Calculations on BiMgI2 (bismuth magnesium iodide) [R-3m] with r2SCAN+rVV10 yield a crystal density of 5.58 g/cm^3, an energy relative to competing phases of 35 meV/atom and an atomisation energy per atom of 2.68 eV per atom.
Calculations on Li2Si2O5 [Pbcn] with r2SCAN meta-GGA yield a crystal density of 2.51 g/cm^3, an energy relative to competing phases of 2 meV/atom and an atomisation energy per atom of 5.80 eV per atom. In experiments on Li2Si2O5 (phase not stated), the density is 2.454 g/cm³.
With r2SCAN meta-GGA, we obtain for MgCd2TeO6 [P21/c] a crystal density of 6.83 g/cm^3, an energy relative to competing phases of -4 meV/atom and an atomisation energy per atom of 3.98 eV per atom.
Calculations on Ba2Sn(BO3)2 [C2/m] with r2SCAN meta-GGA yield a crystal density of 5.27 g/cm^3, an energy relative to competing phases of 133 meV/atom and an atomisation energy per atom of 5.92 eV per atom.
With r2SCAN meta-GGA, we obtain for Li10Sc3TeI17 [I-4c2] a crystal density of 4.20 g/cm^3, an energy relative to competing phases of 35 meV/atom and an atomisation energy per atom of 3.04 eV per atom.
With r2SCAN+rVV10, we obtain for intermetallic KBi [Pmma] a crystal density of 5.96 g/cm^3, an energy relative to competing phases of 22 meV/atom, an atomisation energy per atom of 2.18 eV per atom and an electronic DOS g(E_F) of 0.28 per eV per atom.
With r2SCAN+rVV10, we obtain for KAlTe2 (potassium aluminum telluride) [I4/mcm] a crystal density of 4.21 g/cm^3, an energy relative to competing phases of -84 meV/atom and an atomisation energy per atom of 3.37 eV per atom.
Calculations on Sr4Sb2O [I4mm] with r2SCAN meta-GGA yield a crystal density of 4.72 g/cm^3, an energy relative to competing phases of -72 meV/atom and an atomisation energy per atom of 3.98 eV per atom.
With DFT (PBE), we obtain for intermetallic Au3Tl2Bi [P3m1] a crystal density of 12.57 g/cm^3, an energy relative to competing phases of 36 meV/atom, an atomisation energy per atom of 2.63 eV per atom and an electronic DOS g(E_F) of 0.37 per eV per atom.
Calculations on VO2F [Cc] with r2SCAN meta-GGA yield a crystal density of 3.49 g/cm^3 and an atomisation energy per atom of 5.40 eV per atom.
Calculations on calcite-type ScBO3 with r2SCAN+rVV10 yield a crystal density of 3.47 g/cm^3, an energy relative to competing phases of -8 meV/atom and an atomisation energy per atom of 7.13 eV per atom. As measured, ScBO3 (R-3c) has a density of 3.45 g/cm³ (calcite type).
With r2SCAN+rVV10, we obtain for monoclinic LaVO4 a crystal density of 5.11 g/cm^3, an energy relative to competing phases of -168 meV/atom and an atomisation energy per atom of 6.74 eV per atom.